Computed values

r²SCAN with HSE06's shift predicts that non-crystalline B₂O₃–SiO₂–P₂O₅ (38.2 mol% B₂O₃, 47.3 mol% SiO₂, 14.5 mol% P₂O₅) (remark: a learned potential made the glass) has a calculated Tauc gap of 7.64 eV and a RI at 633 nm of 1.476.
r²SCAN with HSE06's shift gives non-crystalline Al₂O₃–ZrO₂–HfO₂ (27.4 mol% Al₂O₃, 48.4 mol% ZrO₂, 24.2 mol% HfO₂) (remark: a learned potential made the glass) a calculated Tauc gap of 5.38 eV and a RI at 633 nm of 2.004.
r²SCAN with HSE06's shift predicts that amorphous Al61Mg23B16 oxynitride with 47% N (remark: a learned potential made the glass) has a calculated Tauc gap of 4.33 eV and a RI at 633 nm of 1.845.
r²SCAN with HSE06's shift predicts that non-crystalline Ge₂₇Sb₄₀Te₃₃ (at.%) (remark: a learned potential made the glass; this method failed a lab check: Tauc gap, between like materials) has a calculated Tauc gap of 0.334 eV.
r²SCAN with HSE06's shift gives non-crystalline Al₀.₅Si₀.₅O₀.₇₉N₀.₆₄ (remark: a learned potential made the glass) a calculated Tauc gap of 5.07 eV and a RI at 633 nm of 1.819.
r²SCAN with HSE06's shift predicts that amorphous Hf49Al44Si7 oxynitride with 28% N (remark: a learned potential made the glass) has a calculated Tauc gap of 4.13 eV and a RI at 633 nm of 2.082.
r²SCAN with HSE06's shift gives non-crystalline SiO₂–B₂O₃–CaO (67.5 mol% SiO₂, 22.7 mol% B₂O₃, 9.8 mol% CaO) (remark: a learned potential made the glass) a calculated Tauc gap of 7.32 eV and a RI at 633 nm of 1.490.
r²SCAN with HSE06's shift gives non-crystalline HfO₂–Ta₂O₅–BaO (48.5 mol% HfO₂, 21.2 mol% Ta₂O₅, 30.3 mol% BaO) (remark: a learned potential made the glass) a calculated Tauc gap of 5.19 eV and a RI at 633 nm of 1.991.
r²SCAN with HSE06's shift predicts that non-crystalline Al₂O₃–MgO–CaO–B₂O₃ (37.6 mol% Al₂O₃, 34 mol% MgO, 24.1 mol% CaO, 4.3 mol% B₂O₃) (remark: a learned potential made the glass) has a calculated Tauc gap of 5.31 eV and a RI at 633 nm of 1.671.
r²SCAN with HSE06's shift predicts that non-crystalline SiO₂–TeO₂ (13 mol% SiO₂, 87 mol% TeO₂) (remark: a learned potential made the glass) has a calculated Tauc gap of 3.61 eV and a RI at 633 nm of 2.108.
r²SCAN with HSE06's shift predicts that non-crystalline Ge₁₂As₁₈Sb₂₅Se₄₅ (at.%) (remark: a learned potential made the glass; this method failed a lab check: Tauc gap, between like materials) has a calculated Tauc gap of 1.00 eV.
r²SCAN with HSE06's shift gives non-crystalline Ge₄₂As₂₈Se₃₀ (at.%) (remark: a learned potential made the glass; this method failed a lab check: Tauc gap, between like materials) a calculated Tauc gap of 0.758 eV.
r²SCAN with HSE06's shift predicts that non-crystalline Y₀.₆₁Hf₀.₃₉O₀.₈₁N₀.₅₉ (remark: a learned potential made the glass) has a calculated Tauc gap of 3.19 eV and a RI at 633 nm of 2.324.
r²SCAN with HSE06's shift predicts that non-crystalline HfO₂–SiO₂–Nb₂O₅–La₂O₃ (55.9 mol% HfO₂, 32.4 mol% SiO₂, 6.1 mol% Nb₂O₅, 5.6 mol% La₂O₃) (remark: a learned potential made the glass) has a calculated Tauc gap of 4.74 eV and a RI at 633 nm of 1.899.
r²SCAN with HSE06's shift predicts that non-crystalline Al₂O₃–B₂O₃–SiO₂ (52.5 mol% Al₂O₃, 16.9 mol% B₂O₃, 30.5 mol% SiO₂) (remark: a learned potential made the glass) has a calculated Tauc gap of 6.13 eV and a RI at 633 nm of 1.593.
r²SCAN with HSE06's shift gives amorphous Ta82La12Nb6 oxide (remark: a learned potential made the glass) a calculated Tauc gap of 4.65 eV and a RI at 633 nm of 2.109.
r²SCAN with HSE06's shift predicts that amorphous Hf73Ti27 oxide (remark: a learned potential made the glass) has a calculated Tauc gap of 4.28 eV and a RI at 633 nm of 2.176.
r²SCAN with HSE06's shift predicts that non-crystalline SiO₂–MgO–Al₂O₃ (71.4 mol% SiO₂, 20.5 mol% MgO, 8.1 mol% Al₂O₃) (remark: a learned potential made the glass) has a calculated Tauc gap of 6.54 eV and a RI at 633 nm of 1.528.
r²SCAN with HSE06's shift predicts that non-crystalline Al₂O₃–HfO₂–SiO₂ (29.9 mol% Al₂O₃, 41.6 mol% HfO₂, 28.6 mol% SiO₂) (remark: a learned potential made the glass) has a calculated Tauc gap of 5.94 eV and a RI at 633 nm of 1.785.
r²SCAN with HSE06's shift predicts that non-crystalline As₄₀Ge₃₀Se₃₀ (remark: a learned potential made the glass; this method failed a lab check: Tauc gap, between like materials) has a calculated Tauc gap of 0.914 eV.
r²SCAN with HSE06's shift gives non-crystalline SiO₂–K₂O–MgO (58.5 mol% SiO₂, 17 mol% K₂O, 24.6 mol% MgO) (remark: a learned potential made the glass) a calculated Tauc gap of 5.56 eV and a RI at 633 nm of 1.512.
r²SCAN with HSE06's shift gives amorphous Al66La34 oxynitride with 47% N (remark: a learned potential made the glass) a calculated Tauc gap of 3.70 eV and a RI at 633 nm of 2.094.
r²SCAN with HSE06's shift gives amorphous Si46Mg22Al17Zr15 oxide (remark: a learned potential made the glass) a calculated Tauc gap of 5.79 eV and a RI at 633 nm of 1.658.
r²SCAN with HSE06's shift gives amorphous Si57Al24Zr19 oxide (remark: a learned potential made the glass) a calculated Tauc gap of 5.78 eV and a RI at 633 nm of 1.625.
r²SCAN with HSE06's shift predicts that amorphous Si oxynitride with 35% N (remark: a learned potential made the glass) has a calculated Tauc gap of 5.01 eV and a RI at 633 nm of 1.669.
r²SCAN with HSE06's shift predicts that non-crystalline La₂O₃–HfO₂–ZrO₂–Y₂O₃ (18 mol% La₂O₃, 34.7 mol% HfO₂, 32 mol% ZrO₂, 15.3 mol% Y₂O₃) (remark: a learned potential made the glass) has a calculated Tauc gap of 5.24 eV and a RI at 633 nm of 2.088.
r²SCAN with HSE06's shift gives non-crystalline TiO₂–ZnO–Ta₂O₅ (56.8 mol% TiO₂, 29.5 mol% ZnO, 13.6 mol% Ta₂O₅) (remark: a learned potential made the glass) a calculated Tauc gap of 4.19 eV and a RI at 633 nm of 2.228.
r²SCAN with HSE06's shift gives amorphous Si40As29Se31 (remark: a learned potential made the glass; this method failed a lab check: Tauc gap, between like materials) a calculated Tauc gap of 1.68 eV.
r²SCAN with HSE06's shift gives non-crystalline Ge₅Se₉₅ (at.%) (remark: a learned potential made the glass; this method failed a lab check: Tauc gap, between like materials) a calculated Tauc gap of 1.51 eV.
r²SCAN with HSE06's shift predicts that non-crystalline In₂O₃–SnO₂–GeO₂–WO₃ (23.5 mol% In₂O₃, 43.2 mol% SnO₂, 18.5 mol% GeO₂, 14.8 mol% WO₃) (remark: a learned potential made the glass) has a calculated Tauc gap of 3.15 eV and a RI at 633 nm of 2.042.
r²SCAN with HSE06's shift predicts that non-crystalline Ta₂O₅–SrO (42.9 mol% Ta₂O₅, 57.1 mol% SrO) (remark: a learned potential made the glass) has a calculated Tauc gap of 5.04 eV and a RI at 633 nm of 1.928.
r²SCAN with HSE06's shift predicts that amorphous Si23S77 (remark: a learned potential made the glass; this method failed a lab check: Tauc gap, between like materials) has a calculated Tauc gap of 3.02 eV.